Simulation summary

According to transition-state theory on HSE06-D3(BJ)//r2SCAN+rVV10, the reaction Si-H* + Ge2H6 → Si-GeH2(GeH3)* + H2 on H-terminated Si(110) (one H per top-layer Si atom) (lateral cell area 1.25 nm², under 10 Pa of gas) (remark: r2SCAN+rVV10 missed its lab check on sticking probabilities; a lower path may exist; with estimated vibrations) has a log10 of the net rate per site in s⁻¹, ignoring competing reactions (150 °C) of -24.8, a log10 of the net rate per site in s⁻¹, ignoring competing reactions (250 °C) of -19.8, a log10 of the net rate per site in s⁻¹, ignoring competing reactions (350 °C) of -16.4 and a log10 of the net rate per site in s⁻¹, ignoring competing reactions (450 °C) of -13.9.
According to transition-state theory on rev-vdW-DF2//r2SCAN+rVV10, the reaction Ru(tmm)(CO)3 → Ru(tmm)(CO)2* + CO* (Ru(tmm)(CO)3 = tricarbonyl(trimethylenemethane)ruthenium) at a full inhibitor layer of 1-octanethiol (bound by OctSH → C8H17S* + ½ H2; 6.1 per nm²) on bare Cu(111) surface (lateral cell area 1.48 nm², under 10 Pa of gas) (remark: not checked against measurements; a surface atom is drawn up, over an unknown barrier; an inhibitor lifts off the surface, over an unknown barrier; from a constrained structure, not a true saddle; includes a rearrangement of the surface; the final products' energy is unknown; the inhibitors move aside, over an unknown barrier; with estimated vibrations) has a log10 of the net rate per site in s⁻¹, ignoring competing reactions (150 °C) of -60.9, a log10 of the net rate per site in s⁻¹, ignoring competing reactions (250 °C) of -49.5 and a log10 of the net rate per site in s⁻¹, ignoring competing reactions (350 °C) of -41.7.